First-principles data

rev-vdW-DF2 gives SiH3SiH2SiH2* → SiH3SiH2* + SiH2* on Si-terminated PtSi(011) (b < a < c) a d(Si–Si) at the saddle point for the bond being cleaved of 2.59 angstrom, an absolute value of the transition-state imaginary frequency, frozen slab of 105 cm^-1, a Q_ads^TS (Bader, net) of 0.40 e and a ΔZPE‡ (forward) of -0.04 eV. hybrid DFT (HSE06) predicts that the Ti(i) defect in beta-Si3N4 (global-minimum configuration found for each charge state) (remark: not checked against measurements) has a trap level Et − Ev (2+/1+) of 2.78 eV, a pressure coefficient of ε(+2/+1) − EV of 0 meV/GPa and a pressure coefficient of EC − ε(+2/+1) of 14 meV/GPa. r2SCAN-D4//ωB97X-D3(BJ) gives the gas-phase dissociative ionization e⁻ + TiCl4(OH2) → TiCl3(OH2) + Cl⁺ + 2 e⁻ (remark: not checked against measurements) a minimum energy thermochemically required for the reaction at 0 K of 16.69 eV. DFT-PBEsol gives the [011]-oriented step edge on the (100) face of Cu [Fm-3m] (vicinal (5 -1 1), 6.3 Å terraces, step height 1 ML, no reconstruction, Cu site with CN = 10 for r_cut = 3.03 Å) a displacement Δz from the ideal bulk site along the outward normal of the vicinal surface of 0.05 angstrom, a mean bond strain with respect to the bulk crystal of -0.1 % and a centre of gravity of the occupied d states referenced to the Fermi energy of -2.66 eV.